One impact of a neutral 5 eV F atom on amorphous SiO2 bearing F, in a rearranged configuration (incident along the normal, on a line that passes 0.56 Å from F 1.4 Å below the top and 0.92 Å from Si 2.3 Å below the top, slab at 0 K) was studied in PBEsol on r²SCAN geometries (remark: not checked against measurements; one trajectory, not a mean; a learned potential made the glass), where its irreversible energy change: relaxed slab with the F and all ejecta at rest, over the untouched slab and the free projectile equals -1.18 eV.